Simulation summary

compound  symmetry  theory  result
O2Pt  R-3m  r2SCAN+rVV10 shifted to the HSE06 gap  real part of the refractive index at 589 nm with the electric field perpendicular to c 2.76; real part of the refractive index for E ∥ c at 589 nm 2.08
RbFeSbF6  P1  r2SCAN+U shifted to the HSE06 gap  refractive index at 589 nm in a direction 25° from the a axis 1.55; 589 nm refractive index along an indicatrix axis inclined at 49° to b 1.61; 589 nm refractive index for polarization 13° off the c-axis 1.63
Cs2TiSe3  Cmcm  r2SCAN+rVV10 shifted to the HSE06 gap  refractive index along the a axis at 589 nm 2.40; refractive index n along [010] at λ = 589 nm 2.53; real part of the refractive index for E ∥ c at 589 nm 1.90
F11OV4  P1  r2SCAN+U shifted to the HSE06 gap  refractive index at 589 nm in a direction 49° from the a axis 1.68; 589 nm refractive index for polarization 20° off the c-axis 1.70; 589 nm refractive index along an indicatrix axis inclined at 40° to b 2.04
Cl2F4KTa  P42/mcm  r2SCAN shifted to the HSE06 gap  real part of the refractive index at 589 nm with the electric field perpendicular to c 1.65; real part of the refractive index for E ∥ c at 589 nm 1.56
Cd2CsKP2  P-3m1  r2SCAN+rVV10 shifted to the HSE06 gap  real part of the refractive index at 589 nm with the electric field perpendicular to c 3.26; real part of the refractive index for E ∥ c at 589 nm 2.50
AuLaTe2  P-421m  r2SCAN+rVV10 shifted to the HSE06 gap  real part of the refractive index at 589 nm with the electric field perpendicular to c 4.17; real part of the refractive index for E ∥ c at 589 nm 3.81
FO2V  P1  r2SCAN shifted to the HSE06 gap  refractive index at 589 nm in a direction 36° from the a axis 2.06; 589 nm refractive index along an indicatrix axis inclined at 19° to b 2.26; 589 nm refractive index for polarization 17° off the c-axis 2.53
C8H14F2O5  P-1  r2SCAN+rVV10 shifted to the HSE06 gap  refractive index at 589 nm in a direction 34° from the a axis 1.53; 589 nm refractive index along an indicatrix axis inclined at 40° to b 1.54; 589 nm refractive index for polarization 44° off the c-axis 1.55
Bi2NpRb3Te6  C2/m  r2SCAN+rVV10 shifted to the HSE06 gap  refractive index n for 589 nm light polarised normal to (001) 2.88; principal refractive index at 589 nm approximately along b* 3.30; refractive index at 589 nm in a direction 3° from the a axis 3.30
FeLi2O8P2V  P21/m  r2SCAN+U shifted to the HSE06 gap  589 nm refractive index for polarization 10° off the c-axis 1.71; refractive index n along [010] at λ = 589 nm 1.72; refractive index at 589 nm in a direction 10° from the a axis 1.74
Ta2Co2GaSb  I-42d  r2SCAN shifted to the HSE06 gap  real part of the refractive index at 589 nm with the electric field perpendicular to c 5.72; real part of the refractive index for E ∥ c at 589 nm 5.75
F2Gd2MgNa2O12Si4  P21/c  r2SCAN shifted to the HSE06 gap  refractive index n along [010] at λ = 589 nm 1.62; 589 nm refractive index for polarization 5° off the c-axis 1.64; RI at 589 nm (almost normal to the bc plane) 1.65
GaO6RuSb  P42nm  r2SCAN shifted to the HSE06 gap  real part of the refractive index at 589 nm with the electric field perpendicular to c 2.29; real part of the refractive index for E ∥ c at 589 nm 2.51
Cl2F2Tl2Zn  C2/m  r2SCAN+rVV10 shifted to the HSE06 gap  refractive index approximately perpendicular to (001) at a wavelength of 589 nm 2.00; refractive index at 589 nm in a direction 7° from the a axis 2.04; refractive index n along [010] at λ = 589 nm 2.05
C5H7BClNO2  Pc  r2SCAN+rVV10 shifted to the HSE06 gap  refractive index at 589 nm in a direction 53° from the a axis 1.68; refractive index n along [010] at λ = 589 nm 1.74; 589 nm refractive index for polarization 37° off the c-axis 1.84